According to ωB97M-V//r2SCAN+rVV10, the reaction O-Zr(NMe2)3* + H2O + H2O → O-Zr(NMe2)2(OH)* + HNMe2 + H2O (co-reactant's ligand exchange; following O-H* + Zr(NMe2)4 → O-Zr(NMe2)3* + HNMe2; the grafted Zr is bonded to one O and one OH of the surface) on low-cristobalite SiO2(101) with 4.9 single silanol groups per square nanometre (1.63 nm² cell) (remark: not checked against measurements) has a coadsorption energy of the two molecules prior to reaction (negative when bound) of -1.32 eV, an energy of reaction between isolated reactants and isolated products of -0.62 eV, a reaction energy excluding product desorption (separated reactants to adsorbed products) of -1.73 eV and an energy required to desorb both gaseous products of 1.11 eV. According to r2SCAN+rVV10, the etch step (*Si)2(*SiH)Si(OH) + HF(g) + HF(g) → (*Si)2(*SiH)SiF + HF(g) + H2O(g) (HF replacing OH, with a second HF as the proton's relay) on Si(100)-(2×1), with one OH and one H on each dimer, and every OH on the same side of the row (1.18 nm² cell) (remark: not checked against measurements) has a coadsorption energy of the two molecules before reaction (negative = bound) of -1.19 eV, an E_rxn, isolated reactants to isolated products of -0.35 eV, an E(adsorbed products) − E(separated reactants) of -1.25 eV and an E_des of both gaseous products of 0.90 eV.